Within transition-state theory on r2SCAN+rVV10, Ge_1 on clean TiN(100) (remark: this method missed its lab check on barriers) is found to have a hopping rate per path in the easiest direction at 25 °C of 0.0028 s⁻¹, a hopping rate per path in the easiest direction at 100 °C of 2.7 s⁻¹, a hopping rate per path in the easiest direction at 250 °C of 6800 s⁻¹ and a hopping rate per path in the easiest direction at 400 °C of 530000 s⁻¹.
A Mo(i) center in baddeleyite-type hafnium dioxide (charge +2, spin 1, about Ci symmetry, nucleus: Mo with 6 O at 2.05 to 2.37 Å and 2 Hf at 2.56 Å, part of the defect and with the most spin) was studied in PBEsol on HSE06 geometries (remark: the ground state is unsure), where its atomic spin population (Voronoi partitioning) equals 1.426 electrons.
A C atom (in a molecule with no bond to the surface; bonded to 2 H, N and C; one of 4 alike) of intact adsorbed Hf(NEtMe)4 on a-SiO2 with CH3 bonded to surface Si at 4.1 groups/nm² (θ = 0.69 nm⁻²) was studied in r2SCAN ΔSCF on r2SCAN+rVV10 geometries (remark: its lab check passed, but had no case like this; one small patch, and a learned potential made the glass), where its C 1s core-level binding energy (CLBE, from the surface's pre-adsorption vacuum level, aligned to one measured peak) equals 290.08 eV.
Within CCSD(T)//ωB97X-D3(BJ), electron-impact ion-pair formation from gas-phase As(NH2)3 yielding As(NH2)2⁺ and NH2⁻ (remark: not checked against measurements) is found to have a 0 K thermochemical threshold energy of 8.66 eV.
Within PBE0-D3(BJ), the gas-phase reaction B(CF3)Cl2 → B(CF3)Cl + Cl is found to have a B-L bond length in the reactant (L = leaving ligand, bound through Cl) of 1.723 Å, a Wiberg-Mayer bond order to the leaving group (total) of 1.29, a k_rel (relaxed force constant) of the bond undergoing dissociation of 389 N/m, a total Bader charge of the departing ligand in the reactant complex of -0.68 e and a vertical bond dissociation energy, electronic energy only of 514 kJ/mol.
Within HSE06 on r2SCAN geometries, a Ga atom (neighbours O at 1.91, 1.92, 1.94, 1.96 and 1.97 Å; nearest metal Ga at 3.15 Å; 4.36 Å from the defect) at an O vacancy (charge +1; the missing O was bonded to 4 Ga; nearest metals Ga at 1.9 Å, Ga at 2.2 Å, Ga at 2.3 Å, Ga at 2.4 Å and Ga at 3.5 Å) in amorphous In-Ga oxide (In:Ga = 1:5) (remark: a learned potential made the glass; it may ionize in a larger cell; this form is never the stable one in HSE06) is found to have a l = 0 component of the spin population in the atom's PAW augmentation sphere of 0.008 electrons, a p-orbital spin population in the atom's PAW sphere of 0.004 electrons and a d component of the site-projected spin magnetisation (PAW sphere) of 0.001 electrons.
Within B3LYP-D4/C-PCM with no outer waters, aqueous [Zr(O2)(OH)2(H2O)2] (roughly trigonal prismatic, singlet, ligand bound by 2 O; ligand, in any protonation state: peroxide) is found to have a maximum harmonic vibrational wavenumber of 3826 1/cm.
Within rev-vdW-DF2, adsorbed C2H4 on Pt(111) (remark: this method missed its lab check on binding energies) is found to have a G_ads (harmonic), 10 Pa, 200 °C of -0.23 eV, a G_ads (harmonic), 10 Pa, 300 °C of 0.02 eV and a G_ads (harmonic), 10 Pa, 400 °C of 0.27 eV.
Within DFT-PBEsol, nitrogen atoms inserted at random interstitial positions in Rh (metallic rhodium) (space group Fm-3m) (concentration of 12.0 per 100 host sites) is found to have a mass per unit volume of 12.0 g/cm³ and a (V − V_perfect)/V_perfect at equal number of lattice sites (uncertainty ≥ 0.5 pp) of 7.4 %.
C on N's site next to a vacancy of N in wurtzite AlN (space group P63mc) (charge 0) was studied in DFT-r2SCAN, where its ⟨q_Bader⟩ over 2 N atoms at 3.4 Å from the defect centre equals -2.40 e, its q_Bader(N) for one atom 3.7 Å from the defect center equals -2.40 e, its q_Bader(Al) for one atom 4.4 Å from the defect center equals 2.40 e and its ⟨q_Bader⟩ over 2 N atoms at 4.4 Å from the defect centre equals -2.40 e.
Within DFT-r2SCAN, Ge (germanium) (space group Fd-3m) (tensile axis ∥ [100], all other σij = 0) (remark: this method missed its lab check) is found to have an ideal strength in tension (first peak of the true stress vs. strain curve) of 18.1 GPa and an ideal strength normalized by Young's modulus of 0.178.
Within RPBE, the asymmetric 46.8° grain boundary (1 -12 8)/(14 -3 2) (Σ19) in fcc Cu (remark: not checked against measurements) is found to have an excess energy of the grain boundary per unit area of 0.61 J m-2.
Within PBE0-D3(BJ), gaseous TeClBr is found to have a dipole moment μ of 1.59 D, an energy of the highest occupied molecular orbital of -6.59 eV, a calculated HOMO–LUMO gap of 3.76 eV, a ZPE of 4.5 kJ/mol, a S° at T = 298 K of 321 J/(mol K) and a harmonic IR peak position of the most intense band of 380 1/cm.
Within dielectric-dependent r2SCAN hybrid on r2SCAN geometries, the non-dissociated screw dislocation in CdTe (cadmium(II) telluride) (space group F-43m) (Burgers vector 1/2⟨110⟩, line along ⟨110⟩, core structure: shuffle set, in the middle of a six-membered ring, dipole array with cores 23 Å apart) (remark: not checked against measurements) is found to have a line energy of the dislocation, sum of core energy and elastic strain energy of 0.369 eV/Å.
N(CH3)3(ads) on RuAl(100) with Al termination was studied in detailed balance with unit sticking on optB88-vdW//rev-vdW-DF2 (remark: the same calculation in rev-vdW-DF2 missed its lab check on binding energies), where its desorption rate constant at 200 °C, log10(k/s⁻¹) equals 6.6, its desorption rate constant at 300 °C, log10(k/s⁻¹) equals 8.3 and its desorption rate constant at 400 °C, log10(k/s⁻¹) equals 9.5.
A Ga atom (bonded to 5 O; 2.71 Å from the defect) at interstitial H (charge +1; as a hydroxyl; nearest metals Ga at 2.5 Å, Zn at 2.5 Å, Ga at 2.7 Å, Ga at 3.4 Å and In at 3.4 Å) in amorphous InGaZnO4 (cooled at 270 K/ps) was studied in DFT-r2SCAN (remark: such values missed their lab check; a learned potential made the glass), where its gallium-71 quadrupolar coupling C_Q equals -9.9 MHz and its EFG asymmetry parameter η equals 0.82.
A H(i) center in corundum-type gallia (Δμi = 0 for all elements, relative to the elemental phases) was studied in DFT-HSE06 (remark: not checked against measurements), where its defect formation enthalpy with the Fermi energy at midgap equals -0.29 eV, its favored charge state for the Fermi level at the gap center equals 1 e and its formation energy in the +1 charge state with the Fermi level at the valence band maximum equals -2.61 eV.
Within r2SCAN+rVV10//rev-vdW-DF2, CH3F/NiSi(111) with mixed Ni/Si termination (remark: the same calculation in rev-vdW-DF2 missed its lab check on binding energies) is found to have a G_ads (harmonic), 10 Pa, 200 °C of 0.69 eV, a G_ads (harmonic), 10 Pa, 300 °C of 0.88 eV and a G_ads (harmonic), 10 Pa, 400 °C of 1.07 eV.
An O atom (bonded to 1 In and 3 Zn; 3.09 Å from the defect) at interstitial H (charge -1; as H on metal; nearest metals In at 1.9 Å, Zn at 1.9 Å, Zn at 2.4 Å, In at 2.5 Å and Ga at 3.2 Å) in amorphous In-Ga-Zn oxide (In:Ga:Zn = 5:1:6) was studied in LAK on r2SCAN geometries (remark: such values missed their lab check; a learned potential made the glass; usually not the lowest form at this charge; the sign means little, as η is near 1), where its ¹⁷O quadrupolar coupling constant C_Q equals 1.92 MHz.
WF2* + H* -> WF* + HF* on W (110) was studied in r2SCAN+rVV10//rev-vdW-DF2 (remark: this method puts whole depositions too far uphill), where its reaction energy with each species adsorbed separately equals 2.04 eV.
the gas-phase dissociative ionization e⁻ + Rh(allyl)2 → Rh(allyl)⁺ + allyl + 2 e⁻ was studied in PBE0-D3(BJ)//ωB97X-D3(BJ) (remark: not checked against measurements), where its 0 K thermochemical threshold energy equals 9.40 eV.
Within RPBE, Mn at the Σ9 (114)[1-10] symmetric tilt grain boundary in bcc Mo (one solute atom per 0.84 nm²) (remark: only its sign in r2SCAN was checked against measurements) is found to have a Rice-Wang change in cleavage work per impurity atom (negative when embrittling), impurity left in place on cleavage of 0.03 eV.
Hf0.5Zr0.5O2:Cd (Pca2₁, 3.12% cation-site substitution, 1.56% of O sites vacant for charge balance) (cell relaxed to zero stress, single Zr16Hf15CdO63 SQS, all units switched together via the tetragonal structure) was studied in DFT-PBEsol (remark: not checked against measurements), where its polarization switching barrier equals 47.2 meV per formula unit, its ΔE(reversed − initial), same dopant site occupancy equals 11.3 meV per formula unit and its ferroelectric polarization Ps along c, half of the total reversal 2P_s equals 50.2 μC/cm².
Within ωB97M-V//r2SCAN+rVV10 with a CCSD(T) cluster correction, the reaction SiH2(g) + CH3* → CH2(SiH3)* (insertion in a surface bond) at a surface Si atom on 4H-SiC (0001) surface with the remaining sites H-covered (adjacent Si-H group, surface supercell of 0.98 nm²) (remark: not checked against measurements) is found to have an Ea from the adsorbed state of 0.96 eV and a ΔE‡_rev of 3.07 eV.